Computed values

Q: What does r2SCAN give for the oxygen–silicon complex (O_i–Si_Y) in C-type yttrium sesquioxide (charge -1, C1 symmetry, local vibrational mode: the 3rd highest of 5 found about its light atoms, mainly a stretch of O-Si) (remark: its lab check passed, but had no case like this)?
A: The ν_harm is 874 cm-1, the harmonic wavenumber for ²⁸Si → ³⁰Si isotopic substitution at the Si atom of the defect is 862 cm-1 and the harmonic vibrational frequency with ¹⁸O substituted for ¹⁶O at an O site 1.65 Å from the defect Si atom is 853 cm-1.

Q: What does PBEsol give for the band of the Mo-O stretch of O bonded to Mo (one mode per cell) at the reacting site before the step O-MoOCl3* + H2S → O-MoOCl2(SH)* + HCl (earlier: MoOCl4 binds at O-H and loses Cl as HCl) on α-cristobalite SiO2(101) with 4.9 single silanols per nm² (1.6 nm² cell) (remark: such values missed their lab check in r2SCAN+rVV10)?
A: The ν̃_harm is 1038 cm-1.

Q: What does r2SCAN+rVV10 give for the band of the Hf-O stretch of OH bonded to Hf (mixed with the torsion of OH bonded to Hf; one mode per cell) at the reacting site before the step O-H* + AlEt3 → O-AlEt2* + C2H6 on hydroxylated m-HfO2(-111) (2.3 terminal OH and 2.3 μ-OH per nm²) (cell covering 1.3 square nanometres) (remark: such values missed their lab check in r2SCAN+rVV10)?
A: The ν̃_harm is 539 cm-1.

Task: estimate the rev-vdW-DF2 result for the band of the rock of CH3 bonded to N (mixed with the antisymmetric N-C stretch of CH3 bonded to N; the lower in wavenumber of 2 such; 9 modes per cell) at the reacting site after the step O-H* + Hf(NMe2)4 → O-Hf(NMe2)3* + HNMe2 on 4H-SiC(0001) surface with each topmost Si atom terminated by one OH group (cell covering 1.0 square nanometres) (remark: an idealized termination; the product may have lower forms).
Answer: intensity-weighted harmonic frequency ΣI_iω_i/ΣI_i 1088 cm-1

Q: What does PBEsol give for the band of the C-H stretch of CH3 bonded to N (the lower in wavenumber of 2 such; 3 modes per cell) at the reacting site after the step Ti(NMe2)4 → Ti(NMe2)3* + NMe2* on bare Ir(111) (1.0 nm² cell) (remark: such values missed their lab check in r2SCAN+rVV10; the product may have lower forms)?
A: The intensity-weighted harmonic frequency ΣI_iω_i/ΣI_i is 2766 cm-1.

Task: estimate the PBEsol at r2SCAN's lattice result for Si on In's site next to interstitial O in bixbyite In2O3 (Ia-3) (charge -1, C1 symmetry, local vibrational mode: the 3rd highest of 6 found about its light atoms, mainly a stretch of O-Si) (remark: its lab check passed, but had no case like this; further local modes may be missing).
Answer: ν_harm 850 cm-1

Q: What does rev-vdW-DF2 give for the band of the Al-Cl stretch of Cl bonded to Al (one mode per cell) at the reacting site after the step AlCl3 → AlCl2* + Cl* on clean Rh(111) surface (cell covering 1.0 square nanometres) (remark: such values missed their lab check in r2SCAN+rVV10; the product may have lower forms)?
A: The ν̃_harm is 537 cm-1.

Q: What does r2SCAN+rVV10 give for the band of the bend of SiH bonded to three Si (2 modes per cell) at the reacting site after the step H2O(g) → OH* + H* (at the two atoms of one dimer (bare Si and bare Ge)) on Si (001) (2×1 phase, H-capped elsewhere) (cell covering 2.4 square nanometres) (remark: the product may have lower forms)?
A: The intensity-weighted harmonic frequency ΣI_iω_i/ΣI_i is 623 cm-1 and the harmonic band position after H → D exchange is 461 cm-1.